First-principles data

Compound  Space group  Case  Functional  Result
InZn3Hf2  Fmmm  -  DFT-r2SCAN  unit-cell parameter a 6.321 Å; b lattice parameter 8.830 Å; unit-cell edge length c 15.29 Å
NbTl2RbSe4  I-42m  -  DFT-r2SCAN  unit-cell parameter a 7.933 Å; unit-cell edge length c 8.367 Å; volumetric mass density 5.695 g/cm3; average nearest-neighbor distance 2.744 Å; mean interatomic distance between niobium and its 4 nearest neighbouring atoms 2.410 Å
InSc3Y2N6  Pmmm  Cd_In defect, on 1 of 4 sublattice sites  DFT-r2SCAN  unit-cell parameter a 3.304 Å; b lattice parameter 4.657 Å; unit-cell edge length c 9.954 Å; ⟨d⟩ from the doped site to its 6 NNs 2.487 Å; volume change per atom 0.259 %
GaBiO3  Pnma  -  DFT-r2SCAN  unit-cell parameter a 5.574 Å; b lattice parameter 7.742 Å; unit-cell edge length c 5.408 Å